Simulation summary

Q: What does r²SCAN with HSE06 band edges give for the 3C-SiC(100)/MoNi3 interface (remark: this method failed its lab check)?
A: The electron barrier is 0.88 eV and the hole barrier is 1.34 eV.

Q: What does r²SCAN+rVV10 give for a La(001)/Y-terminated YB2(0001) (aluminium diboride structure) stack?
A: The work of separation is 1.65 J/m², the work of adhesion (at most twice the metal's surface energy) is 1.65 J/m² and the contact angle is 14 degrees.

Task: estimate the r²SCAN+rVV10 with HSE06 band edges result for ScNiBi(110)/MgO(100).
Answer: valence offset (film less substrate) 4.17 eV and conduction offset (film less substrate) -2.32 eV

Task: estimate the r²SCAN+rVV10 with HSE06 band edges result for LiO(10-10)/Cu3AsS4(010).
Answer: valence offset (film less substrate) -0.21 eV and conduction offset (film less substrate) 3.18 eV

Q: What does r²SCAN with HSE06 band edges give for the Ge(111)/Pt2Ga3 interface (remark: this method failed its lab check)?
A: The electron barrier is 0.61 eV and the hole barrier is 0.04 eV.

Task: estimate the r²SCAN+rVV10 with dielectric-dependent hybrid r²SCAN band edges result for I-42d CuAlTe2(001) on F-43m GaSb(100), fit 2 (remark: not checked against measurements).
Answer: valence offset (film less substrate) -0.35 eV and conduction offset (film less substrate) 1.32 eV

Task: estimate the r2SCAN result for the Cd2SeTe(001)/Ca interface.
Answer: interface energy -4.65 J/m²

Q: What does r²SCAN+rVV10 with HSE06 band edges give for RbAlF4(100)/Ag2ZnSiS4(010)?
A: The valence offset (film less substrate) is -4.77 eV and the conduction offset (film less substrate) is 1.91 eV.